Simulation summary

r2SCAN+D3(BJ) run on orthorhombic ordered Li4Sn0.5Ge0.5O4 in Amm2 (remark: doubtful: it includes the strain energy of another functional's geometry) finished: energy of mixing from Li4GeO4 and Li4SnO4 in the Cmcm structure = 3.920 meV/atom